HSE predicts that a Si dangling bond (backed by three Si, a centre of the Pb family) near the interface of nitrided SiO₂/Si(001) system (1.0 angstroms inside the silicon from interface 1) (remark: one site in one model; this method failed its lab check) has an Et − Ev (0/-1), Si of 1.05 eV, an EC − Et (0/-1, Si) of 0.08 eV, a 0/-1 CTL referenced to the VBM of amorphous SiO₂ of 4.86 eV and a conduction band minimum of amorphous SiO₂ minus the (0/-1) charge transition level of 2.61 eV.